Calculated properties

1. NiCoRuSi6 (Imm2): GGA-PBE E_f -0.39 eV per atom
2. Ga2YLaO6 (R32): LDA E_f -2.98 eV per atom
3. Ge3C (P3m1): LDA E_f 0.58 eV per atom
4. Ge2SnSiO8 (P1): GGA-PBEsol E_f -1.90 eV per atom
5. CrTiCl6 (R3), isolated sheet, 1-layer slab: MACE-MPA-0 (machine-learned potential) (remark: doubtful: it includes the strain energy of another functional's geometry) E_f -1.49 eV per atom
6. ordered NiGe0.5Si0.5 (Pmc2_1): GGA-PBE (remark: doubtful: it includes the strain energy of another functional's geometry) E_f -0.34 eV per atom
7. CaH2O2 (P-3m1): PBE+D3(BJ) E_f -1.95 eV per atom [expt.: formation enthalpy = -2.0451 eV/atom (298 K)]
8. AlGaO3 (R3m), isolated sheet, 1-layer slab: SevenNet-0+D3(BJ) (machine-learned potential) E_f -2.33 eV per atom
9. Ni3GeSi2 (Pmmn): MACE-MPA-0 (machine-learned potential) E_f -0.35 eV per atom
10. Cu2NiCoMn4Sb4 (I-42m): GGA-PBEsol E_f -0.01 eV per atom
11. ordered NaCl0.5Br0.5 (R-3m): GGA-PBE (remark: doubtful: it includes the strain energy of another functional's geometry) E_f -1.72 eV per atom
12. GeSiCSn (P3m1): PBE+D3(BJ) (remark: doubtful: it includes the strain energy of another functional's geometry) E_f 0.37 eV per atom